[r²SCAN + Boltzmann transport with a constant mean free path] Ir4Si5 in P21/m, r2SCAN structure, axes b < a < c (remark: not checked against measurements): transverse orbital magnetoresistance ratio averaged over three axes for field times mean free path of 100 T nm = 1.2 %, transverse orbital magnetoresistance ratio averaged over three axes for field times mean free path of 1000 T nm = 32 %, longitudinal orbital MR (three-axis average, field × mean free path = 100 T nm) = 0.36 %, longitudinal orbital MR (three-axis average, field × mean free path = 1000 T nm) = 9.3 %
[r²SCAN ΔSCF on r²SCAN+rVV10 geometries] hydroxylated (010) surface of β-Ga₂O₃ with OH densities of 5.8 nm⁻² (terminal) and 5.8 nm⁻² (bridging), Cl atom (in Cl3Hf; bonded to Hf; accepting an H bond from O) of the adsorbed product of the step O-H* + HfCl4 → O-HfCl3* + HCl, coverage 0.73 per nm² (remark: its lab check passed, but had no case like this; the product may have lower forms): Cl 2p3/2 binding energy (referenced to the vacuum level of the adsorbate-free surface, calibrated to one measured line) = 204.19 eV
[HSE06 ΔSCF on r²SCAN+rVV10 geometries] H-terminated Si(100)-(2×1) (one H per dimer atom), surface Si atom (bonded to H and 2 Si, and to O of the adsorbate; 0.1 Å above the adsorbate-free surface's top heavy atom) beside reacted acetic acid (inserted into a surface Si-Si bond), coverage 0.85 per nm² (remark: other products may be lower): Si 2p3/2 binding energy (referenced to the vacuum level of the adsorbate-free surface, calibrated to one measured line) = 105.05 eV, silicon 2p3/2 core-electron binding energy shift (ΔCEBE) from the same level in the substrate = 1.13 eV
[rev-vdW-DF2] CH₃N(C)CH* → CH₃NC* + CH* on Ru(0001) (remark: not checked against measurements): energy of reaction with all species adsorbed separately = -0.71 eV
[r²SCAN on r²SCAN+rVV10 geometries] bare MgO(100), O atom (in CHO2; bonded to C, and to Mg of the surface; accepting an H bond from O; one of 2 alike) of reacted HCOOH (split into CHO2 (on Mg) and H (on O)), coverage 0.71 per nm² (remark: other products may be lower): ground-state q_Bader(O) = -1.30 e, final-state Bader charge of O, including the core-hole charge = -0.72 e, screening electrons gained by the adsorbate with the core hole (Bader count, which overstates charge transfer) = 0.11, difference between the highest and lowest initial-state O 1s shifts of like atoms = 0.07 eV
[rev-vdW-DF2//r²SCAN+rVV10] clean strained Si(001)-(2×1), ε∥ = +1.5%, reaction In (second layer) + Si (top layer) → In (top layer) + Si (second layer) (direct exchange between the top two layers; the two bonded atoms swap places directly, with no adatom or vacancy to help), 2.44 nm² cell (remark: not checked against measurements): forward activation energy = 0.96 eV, reverse activation energy = 1.51 eV
[r²SCAN on PBEsol geometries] Al in Fm3̄m, F interstitial at the 60° 1/2⟨110⟩ dislocation, Burgers vector 1/2⟨110⟩, line along ⟨110⟩, glide plane (111), one defect per 8.5 Å of line (remark: this method missed its lab check): defect–dislocation binding energy, positive for attraction = 0.70 eV
[HISS + transition-state theory with a kT/h prefactor] V_O near the a-Al₂O₃/a-In₃GaZn₂O₈ interface, 2.4 Å into the amorphous In3GaZn2O8 from interface 2, total charge +2, reaction: H in the O vacancy + H on a nearby anion → the vacancy + H2 (remark: one path at one site in one model; not checked against measurements): log10(kf/s⁻¹) with zero-point energy correction at 125 °C = -1.6, log10(kf/s⁻¹) with zero-point energy correction at 400 °C = 4.6, base-10 logarithm of the reverse rate constant (s⁻¹) including zero-point energy at 125 °C = 7.3, base-10 logarithm of the reverse rate constant (s⁻¹) including zero-point energy at 400 °C = 9.8
[PBE0-D3(BJ)//ωB97X-D3(BJ)] gaseous ZnMe(O2CH), name: (formato)(methyl)zinc (remark: not checked against measurements): ionisation energy (vertical) = 10.29 eV, adiabatic ionisation potential (AIP) = 9.72 eV, EA_ad = 0.14 eV, vertical detachment energy of the anion = 1.21 eV
[DFT-HSE06] regular Si-O bond near the interface of nitrided SiO2 on 4H-SiC(11-20), 0.7 Å into the amorphous SiO2 from interface 1, total charge 0, reaction: Si-O + H2O → Si-OH + H-O (remark: one path at one site in one model; may include a change elsewhere in the stack; not checked against measurements): forward barrier height = 1.28 eV, reverse activation energy = 0.28 eV, energy of the final state relative to the initial state = 1.00 eV
[PBE0-D3(BJ)] gas-phase reaction SnHMe3 → SnHMe2 + Me: bond strength as the dissociation enthalpy at T = 298 K = 283.8 kJ/mol, reaction entropy at 298 K and 1 bar = 163 J/(mol K)
[r²SCAN+rVV10] short-circuited capacitor of tetragonal P4mm BaTiO₃(001) with TiN(001) electrodes, 16 cation planes thick, ending in TiO2 below and BaO above, rock-salt TiN strained to fit the film, abrupt single-domain model (remark: not checked against measurements; the electrode is strained by up to 6.1%; carriers spilled into the film in r2SCAN+rVV10, so barriers and fields reflect a pinned band edge, not the interface): first-order estimate of the voltage applied to the top electrode for equal stability of both polarities = -1.59 V
[r²SCAN+rVV10] low-density SiO₂ glass, one CH4 molecule, at one cell's bottleneck, in a ring of 10 Si and 10 O atoms, centred 2.79 Å from the nearest atom of the undisturbed glass, closest contact H to O 2.42 Å, at the transition state (remark: the glass is a bond-switching model): q_Bader(molecule) = 0.00 e, length of the molecule's longest bond = 1.093 Å, maximum atomic displacement of the glass = 0.43 Å, deformation energy of the glass = 0.08 eV
[HSE06 + Boltzmann transport with a constant mean free path] RbAg5Se3 in P4/nbm, r2SCAN structure (remark: not checked against measurements; its Fermi surface is small, so slight doping could change this greatly): transverse orbital magnetoresistance ratio averaged over three axes for field times mean free path of 100 T nm = 4.6 %, transverse orbital magnetoresistance ratio averaged over three axes for field times mean free path of 1000 T nm = 240 %, longitudinal orbital MR (three-axis average, field × mean free path = 100 T nm) = 0.51 %, longitudinal orbital MR (three-axis average, field × mean free path = 1000 T nm) = 8.0 %
[RPBE on r²SCAN+rVV10 geometries] one Zr atom on free-standing pristine monolayer 1H-MoTe2 (remark: the same calculation in r2SCAN+rVV10 missed its lab check): E_sheet + E_free atom − E_sheet+atom at the most stable site = 4.68 eV
[DFT-r2SCAN] Zn_Ta in a-TaN, mean over sites (remark: not checked against measurements; a learned potential made the glass): substitutional defect formation energy (bulk Zn and bulk Ta reservoirs) = 1.86 eV
[LAK on r²SCAN geometries] amorphous InGaZnO4 of low density (5.24 g/cm³), In atom (bonded to 5 O; 3.83 Å from the defect) at an O vacancy holding one H (charge -1; as H on metal; the missing O was bonded to 2 Ga and 1 Zn; nearest metals Ga at 1.4 Å, Ga at 1.4 Å, Zn at 1.9 Å, Ga at 3.8 Å and In at 3.8 Å) (remark: such values missed their lab check, which had only other elements; a learned potential made the glass; metals trap two of the electrons, and in HSE06 such forms are almost never as stable as charge +1): C_Q(¹¹⁵In) = 256 MHz
[DFT-HSE06] sinoite (Si₂N₂O), phosphorus-hydrogen pair (P_Si–Hᵢ), charge +1, spin 1/2, about C1 symmetry, nucleus: H with 2 O at 2.40 to 2.44 Å and 2 N at 2.52 to 2.54 Å, part of the defect and with the most spin (remark: this charge is never the stable one): isotropic component of the ¹H hyperfine tensor = 1421 MHz, ¹H anisotropic hyperfine constant b (A∥ = a + 2b) = 0.78 MHz, site spin magnetisation (Voronoi-cell integration) = 0.858 electrons, s-orbital spin population in the atom's PAW sphere = 0.380 electrons
[DFT (LDA)] tetragonal (P42/nmc) HfO2 with Lu on 6.25% of the cation sites and Nb on 6.25% of the cation sites, stress-free, one quasi-random Hf28Lu2Nb2O64 cell (remark: the same calculation in r2SCAN+rVV10 missed its lab check): energy above the polar orthorhombic phase (Pca2_1) = 51.9 meV per formula unit
[LAK] Hf₂Zn in I4/mmm, r2SCAN structure: vF (Fermi-surface average) = 5.04 ×10⁵ m/s
[HSE06 + transition-state theory with a kT/h prefactor] dangling bond of Si3≡Si• type near the Si(001)/Si₂N₂O interface, 1.0 Å into the Si from interface 2, total charge +1, reaction: Si-H + H in a bond of the channel → bare Si + H2 (remark: one path at one site in one model; the H2 is bound to the site; this method missed its lab check): base-10 logarithm of the reverse rate constant (s⁻¹) including zero-point energy at 125 °C = 9.9, base-10 logarithm of the reverse rate constant (s⁻¹) including zero-point energy at 400 °C = 11.4
[rev-vdW-DF2] formation of Ta(HBr)(NH)Br* from Ta(NH₂)Br₂* on the N-terminated (101̄1) facet of ε-phase TaN (remark: this method missed its lab check; only an estimate, as no saddle converged; the top lies below the separated reactants or products): reaction barrier measured from the adsorbed reactant = 1.47 eV
[RPBE//r²SCAN+rVV10] AlN(0001) face with θ_NH₂ = 3/4 and θ_NH₃ = 1/4 on the topmost Al sites, etch step *Al + *NH2 + HI(g) → *Al-I + NH3(g) (HI turning NH2 into NH3), 1.00 nm² cell (remark: not checked against measurements; the polar slab has an unscreened field): reaction energy ΔE at the most favourable site found (isolated reactants to isolated products) = -0.17 eV, ΔE (separated reactants → adsorbed products) = 0.18 eV
[transition-state theory on optB88-vdW//r²SCAN+rVV10] bare Mo(110) surface, reaction [C4H9S]* + Mo(cht)(CO)3 → [C4H9S]Mo(cht)(CO)2* + CO (Mo(cht)(CO)3 = tricarbonyl(cycloheptatriene)molybdenum) at a full inhibitor layer of butanethiol (bound by BuSH → C4H9S* + ½ H2; 5.9 per nm²), less one molecule per cell,, 1.54 nm² cell, gas at 10 Pa (remark: not checked against measurements; a structure isn't fully relaxed; from a constrained structure, not a true saddle; the final products' energy is unknown; with estimated vibrations): log10 of the net turnover frequency in s⁻¹ at 150 °C, neglecting competing reactions = -52.9, log10 of the net turnover frequency in s⁻¹ at 250 °C, neglecting competing reactions = -43.5, log10 of the net turnover frequency in s⁻¹ at 350 °C, neglecting competing reactions = -37.1